First-principles data

| Crystal | Symmetry | Case | Theory | Remark | Result | expt. |
|---|---|---|---|---|---|---|
| NbW₂Si₆(001) | Fmmm, no. 69 | t_film = 20.5 Å | DFT-PBEsol | - | vacuum work function 4.5 eV | - |
| NiIn₂(101) | I4/mcm, no. 140 | t_film = 4.2 Å | SevenNet-l3i5 (machine-learned potential) | - | surface energy 0.6 J/m^2 | - |
| herzenbergite (stannous sulfide) | - | sheet, 1L | optB88-vdW | - | VBM depth below vacuum 4.9 eV | SnS (Pnma): ionisation energy = 4.71 eV (single crystal, 300 K, XPS) |
| CoNi | R3̄m, no. 166 | - | EAM (force field) | - | V/N 11 Å3/atom | - |
| FePdNi(010) | Imm2, no. 44 | t_film = 3.5 Å | DFT-PBEsol | - | surface energy 2.4 J/m^2 | - |
| HgZn₄As₃ | P4/mmm, no. 123 | - | DFT-PBEsol | - | a-axis lattice constant 4.006 Å; c 10.05 Å | - |
| Ca₄SiGe | P4/mmm, no. 123 | - | RPBE | doubtful: it includes the strain energy of another functional's geometry | ΔH_f -0.5 eV atom⁻¹ | - |
| elemental selenium | P3₁21, no. 152 | ε_biaxial = -0.8%, strain plane (0001) | DFT (r2SCAN) | - | calculated largest gap near E_F 0.386 eV; calculated electronic gap between occupied and empty levels 0.386 eV | unstrained Se (P3121): band gap = 1.74 eV |
| YMn₆Sn₂Ge₄ | P6̄m2, no. 187 | - | TPSS | - | DOS within ~0.4 eV of E_F 0.505 states/eV per atom; spin polarisation near the Fermi level -1.02 %; largest local spin magnetic moment μ_spin 2.173 μB; energy of mixing ΔE_mix (reference states: YMn₆Sn₆ and YMn₆Ge₆, both in space group P6/mmm) 68.87 meV/atom | - |
| ferroelectric lithium metatantalate(112̄0) | - | t_film = 7.8 Å | DFT (LDA) | doubtful: it includes the strain energy of another functional's geometry | surface energy 1.8 J/m^2 | - |
| Mg₃Zn₂O₅ | R3̄m, no. 166 | neutral vacant Zn site, 40-atom host supercell, chemical potentials taken from the elemental phases | DFT-PBEsol | - | defect formation enthalpy ΔH_f 4.9 eV | - |
| CdHg₂Zn₂Te₅(010) | Cm, no. 8 | t_film = 6.6 Å | DFT-PBE | - | electron affinity χ 3.3 eV | - |
| Mo₄S₃Te₄Se | Pm, no. 6 | - | GLLB-SC | - | conduction-band effective mass 0.61 m_e | - |
| Pt₂Ni₂GeSi₃ | Pm, no. 6 | neutral vacant Pt site (site 2 of 2), 32-atom simulation cell | DFT (r2SCAN) | - | DOS within ~0.4 eV of E_F 0.262 states/eV per atom | - |
| Ge₄SSe₃ | Pm, no. 6 | - | rVV10 | - | a-axis lattice constant 4.508 Å; cell length b 3.889 Å; c 11.13 Å | - |
| stannite CuZn₂InSe₄ | - | - | DFT-PBE | - | a-axis lattice constant 5.811 Å; c 11.63 Å | - |